DFT results

crystal; symmetry; functional; electronic permittivity; ionic permittivity; refractive index; birefringence; reflectance below the gap; electronic polarisability [Å³ per formula unit]
CrIn2SbO8; Cmmm, No. 65; r2SCAN+U and HSE06; 5.59; 38.7; 2.36; 0.434; 0.164; 20.2